Calculated properties

* wurtzite aluminum nitride [P6$_{3}$mc, #186], defect pair of calcium incorporated on the aluminum sublattice and a hydrogen interstitial defect (Ca$_{\mathrm{Al}}$–H$_{\mathrm{i}}$), total magnetization (μB): 0 for q = 0, 1 for q = -1, metastable minimum for q = -1: HISS (remark: one charge is never the lowest (negative U); such values missed their lab check) vertical photoionization energy for electron emission from charge state -1 4.30 eV, E$_{em}$^vert (h⁺ capture, initial q = -1) 2.32 eV
* heavily doped AlP (F-43m) with 3.12% substitution of Al by Ge ([Ge] = 7.6×10²⁰ cm⁻³), neutral dopants arranged periodically, fixed undoped r2SCAN cell, without spin-orbit interaction: HSE06 on r2SCAN geometries (remark: not checked against measurements) calculated undoped host band gap 2.285 eV
* bare Au(111) substrate, ordered monolayer of the alcohol C10H5F17O (R-OH → RO* + ½ H2, R = 1H,1H,2H,2H-perfluorodecyl): BEEF-vdW on rev-vdW-DF2 geometries (remark: not checked against measurements; without the herringbone reconstruction; a small difference, which magnifies errors) reaction energy per additional molecule as coverage goes from 2.29 to 2.75 nm⁻² (negative if favourable) 0.3 eV, reaction energy per additional molecule as coverage goes from 2.75 to 3.43 nm⁻² (negative if favourable) 0.1 eV
* carbon [Fd$\bar{3}$m, #227], defect pair of substitutional magnesium and a single vacancy (Mg$_{\mathrm{C}}$–Vac$_{\mathrm{C}}$), charge +1, spin 3/2, about C2h symmetry, nucleus: C with 4 C at 1.49 to 1.55 Å, 1.49 Å from the atom with the most spin, mean of 2 alike: PBEsol on HSE06 geometries (remark: a state with opposed spins is lower; the ground state is unsure; not a gapped ground state in this method) ¹³C isotropic hyperfine parameter a$_{iso}$ -4.21 MHz, anisotropic ¹³C HFC A$_{aniso}$ (A∥ = A$_{iso}$ + 2A_aniso) 0.60 MHz, spin-up minus spin-down electron count in the atom's Voronoi cell 0.004 electrons
* SiO$_{2}$/GaN(1$\bar{1}$00), Ga atom (bonded to 3 N at 2.00 to 2.01 Å; 0.0 Å from the defect's centre; 0.7 Å into the GaN from the interface) at a Ga dangling bond (backed by three N) (charge 0; spin moment 1 μB; 0.7 Å into the GaN from the interface) in a stack: PBEsol ΔSCF on HSE06 geometries (remark: atoms' shifts narrowly missed their lab check; one small model of the interface; the mean of any spin-split line) ΔBE(Ga 2p) vs. the interior average of defect-free GaN -0.20 eV
* In$_{2}$O$_{3}$ with an amorphous structure, O atom (neighbours In at 2.03 Å (which has 5 O), In at 2.06 Å (6 O), In at 2.12 Å (6 O)), quenched sample no. 6, free of defects, convolved with a 1 eV broadening function, energies calibrated on the observed peak of ZnO: LAK with a full core hole on r2SCAN geometries (remark: such values missed their lab check; a learned potential made the glass) onset energy of the oxygen K-edge NEXAFS spectrum at the 0.25 Mb level 531.04 eV, intensity-weighted mean energy of the O K-edge absorption (528–548 eV) 538.34 eV, photon energy of the 1st of 4 absorption maxima at the oxygen K edge 533.1 eV, energy of the 2nd of 4 peaks in the O K-edge XANES 534.7 eV, O K-edge photoabsorption peak location (no. 3 of 4) 539.1 eV, E$_{peak}$ (O K-edge XAS, peak 4 of 4) 541.2 eV
* gaseous BMe(NMe3), name: methyl(trimethylamine)boron: binary-encounter-Bethe (BEB) theory on G0W0 levels//ωB97X-D3(BJ) (remark: not checked against measurements) total electron-impact ionization cross section Q$_{ion}$(50 eV) 17.5 Å², total electron-impact ionization cross section Q$_{ion}$(70 eV) 18.1 Å², total electron-impact ionization cross section Q$_{ion}$(100 eV) 17.3 Å², total electron-impact ionization cross section Q$_{ion}$(200 eV) 13.4 Å², total electron-impact ionization cross section Q$_{ion}$(500 eV) 7.71 Å², total electron-impact ionization cross section Q$_{ion}$(1000 eV) 4.64 Å²
* non-crystalline Ga-Zn oxide of metal composition Ga:Zn = 1:1, Ga atom (bonded to 4 O; 3.43 Å from the defect) at interstitial H (charge -1; as a hydroxyl; nearest metals Zn at 2.2 Å, Zn at 2.3 Å, Zn at 2.4 Å, Zn at 2.5 Å and Zn at 2.8 Å): r²SCAN (remark: such values missed their lab check; a learned potential made the glass; metals trap two of the electrons; includes a lasting rearrangement of the glass) ⁷¹Ga quadrupole coupling C_Q (eQV_zz/h) 19.9 MHz, electric-field-gradient (EFG) asymmetry η 0.57
* non-crystalline Ga-Zn oxide of metal composition Ga:Zn = 2:1, O atom (bonded to 2 Ga and 1 Zn; 3.85 Å from the defect) at an O vacancy (charge +2; the missing O was bonded to 2 Ga and 1 Zn; nearest metals Zn at 2.6 Å, Zn at 3.0 Å, Ga at 3.1 Å, Ga at 3.2 Å and Ga at 3.6 Å): LAK on r2SCAN geometries (remark: such values missed their lab check; a learned potential made the glass) C_Q(¹⁷O) 5.07 MHz
* 4H-SiC (11$\bar{2}$0), clean, N atom (bonded to 2 C and Si, and to Si of the surface) of intact adsorbed SiMe3(NMe2), coverage 0.93 × 10¹⁴ cm⁻²: r2SCAN on r2SCAN+rVV10 geometries (remark: at best metastable, as a reacted form is lower) Bader atomic charge q(N) in the electronic ground state -1.58 e, atoms-in-molecules (AIM) charge on N with the core vacancy present and its charge counted -1.37 e, adsorbate Bader electron gain in the core-hole state (overstates charge transfer) 0.20
* wurtzite zinc(II) oxide [P6$_{3}$mc, #186], defect pair of sulfur incorporated on the oxygen sublattice and a zinc vacancy defect (S$_{\mathrm{O}}$–Vac$_{\mathrm{Zn}}$), ground-state configuration in each charge state: HSE (remark: not checked against measurements) formation energy relative to the unstrained crystal at -1.5% hydrostatic volume strain, defect charge 0 55 meV, formation energy relative to the unstrained crystal at +1.5% hydrostatic volume strain, defect charge 0 -75 meV, E$_{form}$(ε$_{biax}$ = -2%) − E$_{form}$(ε$_{biax}$ = 0), (001) plane, q = 0 123 meV, E$_{form}$(ε$_{biax}$ = +2%) − E$_{form}$(ε$_{biax}$ = 0), (001) plane, q = 0 -202 meV, ΔE$_{form}$ (-1% strain, uniaxial stress ∥ [100], q = 0, most stable orientation) 13 meV, ΔE$_{form}$ (+1% strain, uniaxial stress ∥ [100], q = 0, most stable orientation) -42 meV
* 2H-MoTe2 (P63/mmc) with V on 12.5% of the Mo sites (1.6×10²¹ cm⁻³), bulk layered crystal, periodic array of neutral dopants, at the undoped r2SCAN+rVV10 lattice, no spin-orbit coupling: HSE06 on r2SCAN+rVV10 geometries (remark: not checked against measurements) conduction-band shift ΔE$_{c}$ relative to the undoped crystal, aligned at the host cores 0.053 eV, Bloch character retained by the conduction band edge 86 %, V contribution to the conduction band minimum 12 %, energy of the minority-spin conduction band edge relative to the majority-spin edge 0.192 eV
* monoclinic zirconium dioxide [P2$_{1}$/c, #14], defect pair of carbon incorporated on the oxygen sublattice and chlorine incorporated on the oxygen sublattice (C$_{\mathrm{O}}$–Cl$_{\mathrm{O}}$), charge 0, spin 1/2, on the O site with 4 Zr at a mean 2.21 Å and the O site with 3 Zr at a mean 2.09 Å, about C1 symmetry, nucleus: Cl with 3 Zr at 2.43 to 2.58 Å, 1 C at 2.49 Å and 3 O at 2.67 to 2.78 Å, part of the defect, 2.49 Å from the atom with the most spin: HSE (remark: this charge is never the stable one; the isotropic part lacks core polarization; in a test radical the isotropic part was over 25% off the all-electron value) ³⁵Cl A-tensor eigenvalue with the smallest absolute value 52.4 MHz, principal component of A(³⁵Cl) with the second-largest magnitude 52.6 MHz, chlorine-35 hyperfine interaction principal value of greatest magnitude 98.4 MHz
* boron arsenide [F$\bar{4}$3m, #216], under uniaxial strain perpendicular to (100), in-plane lattice parameters fixed: r²SCAN true stress at 36% elongation 51.0 GPa, true stress at 39% elongation 49.5 GPa
* niobium disilicide [P6$_{2}$22, #180], migration of the carbon interstitial: RPBE on rescaled r2SCAN geometries (remark: not checked against measurements; by separate channels that join only at a higher energy) migration energy E$_{m}$ within the (001) plane excluding ZPE 0.86 eV, energy barrier to diffusion parallel to the (001) plane with zero-point vibrational energy from r2SCAN 0.85 eV
* reaction Ru(C2H5)Cp(CO)2* → Ru(C2H5)(CO)2* + (Cp)* on Ru(0001) precovered with 10.1 H per nm², surface cell area 1.59 nm²: r2SCAN+rVV10//rev-vdW-DF2 (remark: the same calculation in rev-vdW-DF2 missed its lab check on clean surfaces' barriers; the barrier may be too high, as the path starts above the reactants' lowest state; the search may have missed a lower arrangement of the layer; DFT didn't follow the whole path; the clean surface's value is doubtful) change in transition-state energy from the clean surface, with both energies relative to the gas 1.22 eV